Simulation summary

HSE06 gives P replacing In near the interface between pseudomorphic In0.5Ga0.5As and the InP(001) substrate (6.8 Å into the InP from interface 1, at a site bonded to 4 P) (remark: one site in one model; this method missed its lab check) an isotropic hyperfine constant a_iso for P-31 on the atom carrying the most spin, charge state +1 of 795.4 MHz.

HSE06 predicts that a Si dangling bond (backed by two N and one O) with P in place of the Si near the interface of Si2N2O on Si(001) (3.4 Å into the amorphous Si2N2O from interface 2) (remark: one site in one model; this method missed its lab check) has an isotropic hyperfine constant a_iso for P-31 on the atom carrying the most spin, charge state +1 of 2333.6 MHz.